First-principles data

Si-Cl bond cleavage in Si(SiH3)3-Cl (cluster model of halogen-etched Si) by aqueous OH⁻, adduct-free direct pathway, 1 M etchant, 6 added explicit waters / ωB97M-V/C-PCM//B3LYP-D4 (remark: this method missed its lab check; rough, as its top isn't a saddle) / Gibbs energy barrier at 25 °C (largest rise from the reactants or any minimum reached first) 32.0 kJ/mol / log10 of the Eyring rate per bond in s⁻¹ (25 °C, 1 mol/L of etchant) 7.2
Si–O bond cleavage in the low-k organosilicate cluster model Si(CH3)2(OH)–OSi(OH)3 by HF with HCl in aqueous solution, associative alternative to the most favorable pathway found, 1 M etchant as a preformed complex, 3 added explicit waters / PBE0-D3(BJ)/SMD//B3LYP-D4 (remark: this method missed its lab check) / Gibbs energy barrier at 25 °C (largest rise from the reactants or any minimum reached first) 75.2 kJ/mol
the aqueous oxidation of the Si-Si bond of SiF2-Si on an edge of a ten-atom cage cut from silicon and capped with H, as on a (100) face (a cluster model of silicon) by H2O2 with HCl, 3 further explicit waters, etchant at 1 mol/L, its parts already together, multistep oxidation / r2SCAN-D4/SMD//B3LYP-D4 (remark: this method missed its lab check) / Gibbs energy barrier at 25 °C (largest rise from the reactants or any minimum reached first) 54.5 kJ/mol / log10 of the Eyring rate per bond in s⁻¹ (25 °C, 1 mol/L of preassociated etchant) 3.3
aqueous-phase reaction of OH⁻ with SiH(SiH3)2-SiH3 (Si cluster model) that breaks the Si-Si bond, associative path, 1 extra explicit water, 1 M etchant / LC-ωPBE-D3(BJ)/SMD//B3LYP-D4 (remark: this method missed its lab check; with so few waters the barrier may be far off) / Gibbs energy barrier at 25 °C (largest rise from the reactants or any minimum reached first) 40.9 kJ/mol / log10 of the Eyring rate per bond in s⁻¹ (25 °C, 1 mol/L of etchant) 5.6